Simulation summary

| Compound | Case | Functional | Remark | Result |
|---|---|---|---|---|
| interstitial O in amorphous In-Ga oxide (In:Ga = 1:2) | at a site where it rests at charge 0 as a peroxide ion, with O bonded to Ga at 2.00 Å, In at 2.27 Å, and O bonded to Ga at 1.91 Å, Ga at 2.02 Å | DFT-r2SCAN | a learned potential made the glass; not checked against measurements, and a related check on crystals missed; a single hole may be bound too weakly; one site in one model | trap depth E_c − E_t (0/1-) 1.21 eV; trap depth E_c − E_t (1-/2-) 0.98 eV; trap level E_t − E_v (0/1-) 0.77 eV; trap level E_t − E_v (1-/2-) 1.00 eV |
| oxygen vacancy (V_O) in low-density amorphous InGaZnO4 (ρ = 5.53 g/cm³) | site mean | HSE06 (relaxed in HSE06) | a learned potential made the glass; not checked against measurements; the RPA puts such levels lower in energy; some of its traps are shallow in r2SCAN, and may ionise in a larger cell | trap depth E_c − E_t (2+/0) 0.13 eV; E_CBM − ε(+2/0), with any energy-lowering hop made in each charge state 0.01 eV; ε(+2/0) below the CBM, with both charge states at the same site 0.21 eV |